Simulation summary

Q: What does PBE give for HfCeO₄ in P4/mmm (remark: doubtful: the cell and its end members may not have kept one structure)?
A: The E_mix (ref. CeO₂ and HfO₂, both Fm3̄m) is 58.97 meV atom⁻¹.